Simulation summary

NaOH·H2O [P-1] / r2SCAN+rVV10 / bulk modulus: 31 GPa
Bi2CaMg4Te2 [P-3m1, no. 164], (0001) surface plane / r2SCAN+rVV10 / surface energy: 0.11 J/m2